{"compound": "Ti₂InLiO₆", "space_group": "No. 146", "system": "neutral Ti vacancy (V_Ti) (site 1 of 2), 40-atom cell, from the pure elements", "method": "GGA-PBEsol", "formation energy [eV]": 15.08}
{"compound": "MoW₅NbTa", "space_group": "No. 160", "system": "neutral W vacancy (V_W) (next to 1 Mo, 1 Nb, 3 Ta and 9 W), 32-atom cell, from the pure elements", "method": "PET-OMAD-S (machine-learned potential)", "formation energy [eV]": 3.25}
{"compound": "Mg2ZnO3", "space_group": "P-3m1", "system": "neutral Mg-on-Zn antisite, under +1.2% of biaxial strain in the (0001) plane ({111} on the underlying cubic axes), 24-atom cell, from the pure elements", "method": "MACE-MPA-0 (machine-learned potential)", "formation energy [eV]": -2.87}
{"compound": "cubic silver oxide", "space_group": "No. 224", "system": "neutral Ag vacancy (V_Ag), 24-atom cell, O-rich", "method": "RPBE", "remark": "doubtful: it includes the strain energy of another functional's geometry", "formation energy [eV]": 0.49}
{"compound": "In", "space_group": "Fm-3m", "system": "neutral H interstitial, 27-atom cell, from the pure elements", "method": "SevenNet-0 (machine-learned potential)", "formation energy [eV]": 0.73}
{"compound": "NbTaY₂O₈", "space_group": "No. 3", "system": "neutral O vacancy (V_O) (site 3 of 4), 24-atom cell, from the pure elements", "method": "GGA-PBE", "formation energy [eV]": 6.44}
{"compound": "AlGaNAs", "space_group": "No. 156", "system": "neutral antisite Al on the Ga sublattice (Al_Ga), 36-atom cell, from the pure elements", "method": "SevenNet-l3i5 (machine-learned potential)", "formation energy [eV]": -0.74}
{"compound": "CaSr₂F₆", "space_group": "No. 164", "system": "neutral Sr vacancy (V_Sr), 36-atom cell, from the pure elements", "method": "PET-OMat-S (machine-learned potential)", "formation energy [eV]": 13.11}
{"compound": "GeSi7", "space_group": "Amm2", "system": "neutral H interstitial, 32-atom cell, Si-rich", "method": "PET-OMAD-S (machine-learned potential)", "formation energy [eV]": 1.21}
{"compound": "Al2PAs", "space_group": "Cm", "system": "neutral Al vacancy (site 1 of 6), 48-atom cell, from the pure elements", "method": "DFT-LDA", "remark": "doubtful: it includes the strain energy of another functional's geometry", "formation energy [eV]": 4.94}
{"compound": "ordered Al₀.₈Ga₀.₂N", "space_group": "No. 160", "system": "neutral Ga vacancy (V_Ga), 40-atom cell, from the pure elements", "method": "MACE-MPA-0 (machine-learned potential)", "formation energy [eV]": 6.89}
{"compound": "Sc₂YN₃", "space_group": "No. 164", "system": "neutral N self-interstitial (Nᵢ), 24-atom cell, from the pure elements", "method": "GGA-PBE", "remark": "doubtful: it includes the strain energy of another functional's geometry", "formation energy [eV]": 3.65}